Crystal	Space group	System	Theory	Result	measured
zinc-blende GaAs	F-43m	-	DFT (r2SCAN)	calculated band gap 0.96 eV	band gap 1.4 eV (300 K)
RuGa3	#136	-	DFT (r2SCAN)	density 7.34 g/cm³; energy above competing phases -69 meV/atom; cohesive energy 4.10 eV/atom	-
BiSn2Te4	R-3m	-	r2SCAN+rVV10	formation energy -0.25 eV per atom	-
TaIr4Ge	P21/m	(001) surface	DFT (r2SCAN)	surface energy 1.34 J/m²	-
K5Pb3CuI12	#6	-	HSEsol	density 4.10 g/cm³; energy above competing phases 26 meV/atom	-
Rb9ScRh8Sn12O42	#2	-	DFT (r2SCAN)	bulk modulus 65 GPa	-
K5Pt2H2S4O12ICl4	#8	element: Pt	r2SCAN, initial state alone	mean initial-state estimate of the Pt 4f7/2 binding energy 70.37 eV; range of the initial-state estimates of Pt 4f7/2 over the sites 1.69 eV	-
CuInTe2	I-42d	-	the study of doping limits (r2SCAN+rVV10, against HSE06's band edges)	p-type doping limit above the valence-band top -0.32 eV; n-type doping limit below the conduction-band bottom 0.39 eV	-
Ca6BiGe8O24	#5	-	hybrid DFT (HSE06)	calculated band gap 1.79 eV	-
(10-10)-oriented K7AsTeS surface	#186	-	DFT (r2SCAN)	adsorption energy of whole NH3 in r2SCAN -0.57 eV	-
Li7BiS2	#12	-	r2SCANh	calculated band gap 2.11 eV	-
MoRe2As7	#42	-	hybrid DFT (HSE06)	calculated least direct gap 1.49 eV	-
SrNb6O16	#8	-	DFT (r2SCAN)	volume 13.0 Å³ per atom	-
Sr7Sn23Sb2O32	#1	-	hybrid DFT (HSE06)	calculated band gap 1.20 eV	-
TaIrPd4Pb2	#139	-	DFT (r2SCAN)	density 12.72 g/cm³; energy above competing phases 122 meV/atom; cohesive energy 4.95 eV/atom; states at Fermi level 0.78 per eV per atom	-
Ca3SnSe4	P2/c	As on Se's site	the study of a defect (r2SCAN, against HSE06's band edges, with one trapped carrier's self-interaction removed)	defect's formation energy in mid-gap, under the growth that favours it 0.65 eV	-